At the BLYP level, Pd$_{2}$BaPAs (P4mm) shows a cell volume per atom of 23.7 Å³/atom.